Computed values

Formula	Symmetry	Case	Theory	Remark	Result	measured
MnCoIn	I4mm	-	DFT-r2SCAN	-	density of states within about 0.2 eV of the Fermi level 0.244 states/eV per atom; mean Fermi velocity 7.684 10⁵ m/s; spin polarisation near the Fermi level 36.85 %; largest spin moment on one atom 3.712 μB; orbital moment of the most magnetic element 0.015 μB	-
P1 Pd1 Rh1	P4/nmm, No. 129	-	DFT-PBEsol	without LO-TO splitting	top optical phonon 477 cm⁻¹	-
Ni3Zn3Ga2	Pmmm	-	DFT-PBEsol	-	volume 12.3 Å³ per atom	-
Al5 Cr2 Ta1 Ti1	Cm, No. 8	-	DFT-PBEsol	-	density of states within about 0.2 eV of the Fermi level 0.606 states/eV per atom	-
Ni4 Pd5	Immm, No. 71	uniaxial strain ε = -1% along [100]	DFT-PBEsol	-	net moment 0.50 μB per atom	-
YHfGe	I4/mmm	-	DFT-PBEsol	-	density of states within about 0.2 eV of the Fermi level 1.258 states/eV per atom	-
Cl6 Fe1 Mg1	R-3, No. 148	alternating spin-up and spin-down (10-11) planes	SOGGA	-	net moment 0.00 μB per atom	-
Hf2 Nb1 S8 Zr1	P3m1, No. 156	uniaxial strain ε = +1.6% along [1-100]	HSE06+D3(BJ)	-	calculated band gap 0.00 eV	-
Al2 F8 Hf1	C2/m, No. 12	(010) in-plane biaxial strain of +2%, no out-of-plane cell relaxation	DFT-HSE06	-	calculated smallest direct gap 4.051 eV; hole mass (harmonic mean over directions) 1.911 m_e; energy relative to the unstrained cell 4.472 meV/atom; mean in-plane stress, positive in tension 3.039 GPa	-
Mg1 Pb1 Se1 Te1	Pmn2<sub>1</sub>, No. 31	-	DFT-r2SCAN	-	elastic Debye temperature 158.9 K	-
Al2Ti2O7	C2/m	-	AM05+U	-	mean electron mass 1.71 electron masses	-
Cu4 Ni3	R3m, No. 160	-	PET-OMat-S (machine-learned potential)	without LO-TO splitting	top optical phonon 283 cm⁻¹	-
Au1 Hf4 Pt3	Pm, No. 6	-	r2SCAN+rVV10	-	density of states within about 0.2 eV of the Fermi level 0.438 states/eV per atom	-
Co6Al5Ga3	Pm	Pm order with 50% unlike pairs	DFT-HSE06	doubtful: it includes the strain energy of another functional's geometry	energy of formation -0.20 eV per atom	-
HfZrW4	F-43m	on the lattice of HfZrCo4	HSE12s+SOC	-	density of states within about 0.2 eV of the Fermi level 0.321 states/eV per atom	-
Br4 I2 K2 Ti1	C2/m, No. 12	at p = 3 GPa	WC	doubtful	mean electron mass 1.26 electron masses	-
HgMg3S3Te	R3m	-	PET-MAD-S 1.6 (machine-learned potential)	-	volume 25.7 Å³ per atom	-
C<sub>22</sub>H<sub>2</sub>F<sub>10</sub>O<sub>2</sub>Se<sub>3</sub>	P-1, No. 2	-	rVV10	doubtful	mean electron mass 7.74 electron masses	-
C18 F12	C2/c, No. 15	-	r2SCAN+D3(BJ)	-	density 2.077 g/cm³; mean distance to the nearest neighbour 1.347 Å; lattice constant a 24.28 Å; lattice constant b 5.278 Å; lattice constant c 11.14 Å; β of the conventional cell 95.52 °	-
Hg1 S4 Sn1 Zn2	I-42m, No. 121	-3% (001) biaxial strain	WC	-	hole mass (harmonic mean over directions) 1.202 m_e	-
Ag2O	Imma	-	GAM	doubtful: it relaxed to a cell whose proportions differ from the given one's by over 8%	energy of formation 0.02 eV per atom	Ag2O (cubic, Pn-3m): formation enthalpy -7.2 kcal/mol (298 K)
Mg3MnO4	Cmmm	-	DFT-HSE06	-	lattice constant a 6.048 Å; lattice constant b 8.539 Å; lattice constant c 3.008 Å; density 4.102 g/cm³; mean distance to the nearest neighbour 2.112 Å	-
Ac1 Li2 Na1 P2	P-3m1, No. 164	+1.6% strain along [0001], no Poisson relaxation	DFT-HSE06	-	calculated band gap 1.47 eV	-
magnesium germanium phosphide (MgGeP<sub>2</sub>)	I-42d, No. 122	+2% (001) biaxial strain	HSE12	-	calculated band gap 2.15 eV	unstrained MgGeP2 (sphalerite, F-43m): band gap 2.0 eV